Calculated properties

## Sr₂Au₃Sb (Imm2)
r²SCAN results
formation energy: -0.87 eV per atom

## Ag₂CdSiTeS₃ (Cm)
strained cells' levels (r2SCAN, without spin-orbit coupling) results
electrons' deformation potential: 4.6 eV

## Li₄VO₄F (Cc)
HSE06 with spin-orbit coupling where it matters, averaged at 300 K, over all directions results
mean hole mass in HSE06: 8.43 mₑ

## Ag₂BeSiSe₄ (I-4)
r²SCAN results
bulk modulus: 62 GPa

## BaMn2O4 (Pbcm)
r2SCAN+U results
shear modulus: 52 GPa
Young's modulus: 130 GPa

## Cs3MnH5 (I4/mcm), gap: HSE06
Meep, on r2SCAN with the gap of HSE06 results
mask's difference in best focus between two pitches: 14.6 nm
contrast of the mask's dense lines: 99.9 %

## ordered GaSb₀.₂₅As₀.₇₅ (P-43m)
r2SCAN+rVV10 results
shear modulus: 43 GPa
Young's modulus: 107 GPa

## CsHgTl4 (Pmma)
r²SCAN results
volume: 35.2 Å³ per atom